Calculations on a neutral Pt vacancy in RhPt (I41/amd) (32-atom cell, Pt-rich) with rev-vdW-DF2 (remark: doubtful: it includes the strain energy of another functional's geometry) yield a defect formation energy of 1.52 eV.
Calculations on a neutral Ge-site vacancy (V_Ge) (site 2 of 2) in La8PtGe5 (I-4) (28-site supercell, all Δμ = 0 relative to the elemental phases) with MS0 (remark: doubtful: it includes the strain energy of another functional's geometry) yield a defect formation energy of 2.25 eV.
Calculations on neutral interstitial Ca (Ca_i) in Ca3La2 (R-3m) (Ca-rich limit, 35-atom supercell) with r2SCAN+rVV10 yield a defect formation energy of 1.83 eV.
With PET-OMat-S (machine-learned potential), we obtain for a neutral Ru-site vacancy (V_Ru) in LaRu2GeP (I4mm) (25-site supercell, all Δμ = 0 relative to the elemental phases) a defect formation energy of 1.57 eV.
With r2SCAN, we obtain for a neutral S vacancy (site 1 of 3) in InGaS3 (P61) (30-atom cell, from the pure elements) a defect formation energy of 2.48 eV.
With r2SCAN, we obtain for a neutral Hf-on-Ca antisite in Ca2HfPt7P3 (I-4m2) (26-atom cell, from the pure elements) a defect formation energy of 1.58 eV.
With r2SCAN, we obtain for a neutral N-site vacancy (V_N) (site 1 of 5) in Hf4Ti2CN5 (P3m1) (48-site supercell, all Δμ = 0 relative to the elemental phases) a defect formation energy of 3.16 eV.
With PBEsol, we obtain for neutral antisite Al on the Ge sublattice (Al_Ge) (site 2 of 2) in Fe2AlGe (Pm-3m) (32-site supercell, all Δμ = 0 relative to the elemental phases) a defect formation energy of -0.51 eV.
Calculations on a neutral Zn vacancy in Ti2RuZn (P4/mmm) (32-atom cell, from the pure elements) with r2SCAN yield a defect formation energy of 2.00 eV.
Calculations on neutral O at an interstitial site (O_i) in TaAl2 (Pnma) (Ta-rich limit, 24-atom supercell) with MACE-MPA-0 (machine-learned potential) yield a defect formation energy of -2.01 eV.
With LDA, we obtain for a neutral Zr-site vacancy (V_Zr) in ZrCu4Zn (F-43m) (24-site supercell, all Δμ = 0 relative to the elemental phases) (remark: doubtful: it includes the strain energy of another functional's geometry) a defect formation energy of 2.95 eV.
Calculations on a neutral Mo-on-Se antisite (site 3 of 6) in TaWMoSe6 (Cm) (27-atom cell, from the pure elements) with PET-MAD-S 1.6 (machine-learned potential) (remark: doubtful: it includes the strain energy of another functional's geometry) yield a defect formation energy of 4.68 eV.
Calculations on a neutral O-site vacancy (V_O) (site 1 of 4) in LuScTa2O8 (C2) (24-site supercell, all Δμ = 0 relative to the elemental phases) with r2SCAN yield a defect formation energy of 6.26 eV.
Calculations on neutral interstitial Se (Se_i) in Sc6PtSe2 (P-62m) (27-site supercell, all Δμ = 0 relative to the elemental phases) with HSE06 (remark: doubtful: it includes the strain energy of another functional's geometry) yield a defect formation energy of -0.29 eV.
With r2SCAN, we obtain for a neutral S-site vacancy (V_S) (next to 3 In) in In3GaSeS3 (Pm) (32-site supercell, all Δμ = 0 relative to the elemental phases) a defect formation energy of 2.48 eV.
Calculations on a neutral Pd-site vacancy (V_Pd) in Mg4RhPd2Ag (R-3m) (32-site supercell, all Δμ = 0 relative to the elemental phases) with PET-MAD-S 1.6 (machine-learned potential) yield a defect formation energy of 1.75 eV.